Calculated properties

Within PET-MAD-S 1.6 (machine-learned potential), ordered Ti0.5Zr0.5N [P4/mmm] (at p = 8 GPa) (remark: without LO-TO splitting) is found to have a highest Γ-point phonon frequency of 571 cm-1.